DFT results

DFT-PBEsol gives Mg6 Se1 Te5 (C2/m, No. 12) a bulk modulus B of 52 GPa.